crystalline YZrN2/a-HfO2 gate stack; r²SCAN (remark: a learned potential made the glass; this method failed its lab check); effective work function 3.321 eV
rhombohedral KErTe2 (10-14)/tetragonal GeO2 (100) interface; r2SCAN+rVV10; work of separation (WoS) 0.77 J/m2; d_min (film–substrate) 2.21 Å; interfacial dipole -1.53 eV
rhombohedral BaSiF6 (10-10) on a cubic Na3OCl (100) substrate; r2SCAN+rVV10 with HSE06 band edges; valence-band offset (BaSiF6 minus Na3OCl) -4.46 eV; conduction-band offset (BaSiF6 minus Na3OCl) 2.19 eV
hexagonal MoS2 (0001) on a cubic CeO2 (111) substrate; r2SCAN+rVV10 with HSE06 band edges; valence-band offset (MoS2 minus CeO2) 1.33 eV; conduction-band offset (MoS2 minus CeO2) -0.70 eV
amorphous Ga0.8Hf0.2O1.6 on 4H-SiC; dielectric-dependent PBE0 (remark: a learned potential made the glass); theoretical insulator band gap 5.076 eV
GaSe (0001) (P6_3/mmc)/tetragonal HfSiO4 (101) interface; r2SCAN+rVV10; work of separation (WoS) 0.48 J/m2; d_min (film–substrate) 2.93 Å; interfacial dipole -0.44 eV
KTaO3/KSbO3 heterostructure, strained to SrTiO3 (001); a dielectric-dependent hybrid + spin-orbit coupling (remark: this method failed a lab check: barrier for electrons); conduction-band offset (KSbO3 minus KTaO3) -2.577 eV
rhombohedral RbErS2 (10-14) on a cubic MgS (100) substrate; r2SCAN+rVV10 with HSE06 band edges (remark: 4f levels left out); valence-band offset (RbErS2 minus MgS) 0.33 eV; conduction-band offset (RbErS2 minus MgS) -0.34 eV
GaAs (110) with a Sm overlayer; r2SCAN with HSE06 band edges (remark: this method failed a lab check: a barrier's change between two contacts on one III–V crystal; this method failed a lab check: a barrier's change between two nitrides or other such compounds on Si or Ge; 4f levels left out); Schottky barrier to the conduction band 0.66 eV; Schottky barrier to the valence band 0.57 eV; vs measured: Sm on GaAs: Schottky barrier for electrons = 0.75 eV (film, 1e+16 carriers per cm³, MOCVD-grown GaAs, metal deposited in UHV, I-V)
AlxGa1−xN (x = 0.4375)/InxGa1−xN (x = 0.0625) heterostructure, strained to GaN (0001); HSE06 + spin-orbit coupling; conduction-band offset (In0.0625Ga0.9375N minus Al0.4375Ga0.5625N) -0.667 eV; theoretical band gap Eg of Al0.4375Ga0.5625N 4.003 eV; theoretical band gap Eg of In0.0625Ga0.9375N 2.962 eV
P4/mmm PdHg(101) on Pa-3 PtP2(100); r2SCAN+rVV10 (remark: this method failed a lab check: work of separation); work of separation (WoS) 2.02 J/m2
orthorhombic IrSi (010)/hexagonal MoS2 (0001) interface; r2SCAN+rVV10 (remark: this method failed a lab check: work of separation); work of separation (WoS) 1.46 J/m2
CdS/InxGa1−xP (x = 0.75) heterostructure, strained to InP (110); HSE06 + spin-orbit coupling (remark: this method failed a lab check: barrier for electrons); conduction-band offset (In0.75Ga0.25P minus CdS) 0.164 eV
I-42d AgAlS2(101) on I-42d CuAlSe2(101); r2SCAN+rVV10 (remark: not checked against measurements); valence-band offset (AgAlS2 minus CuAlSe2) -1.16 eV; conduction-band offset (AgAlS2 minus CuAlSe2) -0.16 eV
tetragonal Dy2O2Te (102) on a tetragonal Ag2BaGeS4 (110) substrate; r2SCAN+rVV10 with HSE06 band edges (remark: 4f levels left out); valence-band offset (Dy2O2Te minus Ag2BaGeS4) 0.01 eV; conduction-band offset (Dy2O2Te minus Ag2BaGeS4) 0.05 eV
InAlP2 (110) with a NbCr2 overlayer; r2SCAN with HSE06 band edges (remark: this method failed its lab check); Schottky barrier to the conduction band 0.87 eV; Schottky barrier to the valence band 1.36 eV
Ag on c-BN(110); r²SCAN; γ_int 3.78 J/m2
cubic CoGa (110)/cubic Mg3NF3 (100) interface; r2SCAN+rVV10 (remark: this method failed a lab check: work of separation); work of separation (WoS) 0.95 J/m2
Ga2AsP (001) with an ErSb overlayer; r2SCAN with HSE06 band edges (remark: this method failed a lab check: a barrier's change between two contacts on one III–V crystal; this method failed a lab check: a barrier's change between two nitrides or other such compounds on Si or Ge; 4f levels left out); Schottky barrier to the conduction band 0.60 eV; Schottky barrier to the valence band 1.20 eV
R-3c Zr3O(0001) on Pnma ScAlO3(110); r2SCAN+rVV10; d_min (film–substrate) 2.03 Å; interfacial dipole 0.36 eV
Rh(111) on MgSiN2(010) (β-NaFeO2 structure); r2SCAN+rVV10 (remark: this method failed its lab check); interfacial cleavage energy 2.31 J/m2; work of adhesion (limited to the metal's work of cohesion) 2.31 J/m2; contact angle θ 98 degrees
tetragonal SrS2 (001) covered by cubic ScRh3 (100); r2SCAN+rVV10 with HSE06 band edges (remark: this method failed a lab check: a barrier's change between two metals on one substrate); Schottky barrier to the conduction band 1.14 eV; Schottky barrier to the valence band 1.23 eV
TiSi2 (010) (Cmcm)/cubic VFeSb (100) interface; r2SCAN+rVV10; d_min (film–substrate) 2.24 Å; interfacial dipole 1.61 eV
P213 RuSi(100) on P-3m1 MgAl2C2(10-11); r2SCAN+rVV10; work of separation (WoS) 2.21 J/m2; d_min (film–substrate) 1.95 Å; interfacial dipole 1.24 eV
GaAs on Ge(110) with Bi incorporated on Ge sites at the interface, 1.46×10¹⁴ cm⁻²; r²SCAN; total energy with the impurity replacing Ge in the interior of Ge minus that with it at the main interface site 0.00 eV; E(Ge site, 4th atomic layer of Ge) − E(main interface site) 0.00 eV; ΔE (substituting for Ge in Ge atomic layer 2, relative to the main interface site) 0.00 eV; substitutional impurity energy in the first atomic plane of germanium, referenced to the principal interfacial site 0.00 eV
orthorhombic MgGeN2 (010)/monoclinic ScAl3N4 (010) [wurtzite (11-20)] interface; r2SCAN+rVV10; work of separation (WoS) 4.11 J/m2; d_min (film–substrate) 1.87 Å; interfacial dipole 0.53 eV
cubic FeSi (100) on a monoclinic B4C (010) substrate; r2SCAN+rVV10 with HSE06 band edges; valence-band offset (FeSi minus B4C) 0.89 eV; conduction-band offset (FeSi minus B4C) -1.44 eV
tetragonal CsN3 (100) on a cubic BaSe (100) substrate; r2SCAN+rVV10 with HSE06 band edges; valence-band offset (CsN3 minus BaSe) -1.82 eV; conduction-band offset (CsN3 minus BaSe) 0.91 eV
LaAl0.75Y0.25O3/YGa0.5In0.5O3 on YGa0.5In0.5O3(001); a dielectric-dependent hybrid + spin-orbit coupling (remark: this method failed a lab check: barrier for electrons); conduction-band offset (YGa0.5In0.5O3 minus LaAl0.75Y0.25O3) -0.875 eV
ZnxCd1−xS (x = 0.5625)/MgS1−xSex (x = 0.0625) heterostructure, strained to GaAs (001); HSE06 + spin-orbit coupling; conduction-band offset (MgS0.9375Se0.0625 minus Zn0.5625Cd0.4375S) 0.922 eV; valence-band offset (Zn0.5625Cd0.4375S minus MgS0.9375Se0.0625) 0.830 eV; theoretical band gap Eg of Zn0.5625Cd0.4375S 2.596 eV; theoretical band gap Eg of MgS0.9375Se0.0625 4.348 eV
Ta3Mo/a-ZrO2 gate stack; r²SCAN (remark: a learned potential made the glass; this method failed a lab check: effective work function on HfO₂); effective work function 3.998 eV
Nb6C5 on Ge(001); r2SCAN with HSE06 band edges (remark: this method failed its lab check); Schottky barrier to the conduction band 0.52 eV; Schottky barrier to the valence band 0.13 eV